Computed values

The (110) surface of ScZrNi2 in Fm-3m (8.9 Å film) was studied in GGA-PBEsol, where its N(E) within ~0.2 eV of EF equals 0.909 states/eV per atom.
The (001) surface of BaMgAg in Pnma (9.0 Å film) was studied in r2SCAN+SOC (remark: doubtful), where its N(E) within ~0.2 eV of EF equals 0.760 states/eV per atom.